α-cristobalite SiO2(101) surface with 4.9 single silanol groups/nm², reaction O-WCl5* + NH3 → O-WCl4(NH2)* + HCl (co-reactant's ligand exchange; following O-H* + WCl6 → O-WCl5* + HCl; the grafted W is bonded to one O of the surface), slab area 1.63 nm² per cell; transition-state theory on rev-vdW-DF2//r2SCAN+rVV10 (remark: r2SCAN+rVV10 missed its lab check on barriers); log_10 r for barrier crossing from the gas phase (r in s⁻¹ per unoccupied site, p = 1 Torr, T = 100 °C): -3.7; log_10 r for barrier crossing from the gas phase (r in s⁻¹ per unoccupied site, p = 1 Torr, T = 200 °C): -2.3; log_10 r for barrier crossing from the gas phase (r in s⁻¹ per unoccupied site, p = 1 Torr, T = 300 °C): -1.4; log_10 r for barrier crossing from the gas phase (r in s⁻¹ per unoccupied site, p = 1 Torr, T = 400 °C): -0.8; log10(k/s⁻¹) from the adsorbed state at 100 °C: -2.4; log10(k/s⁻¹) from the adsorbed state at 200 °C: 0.7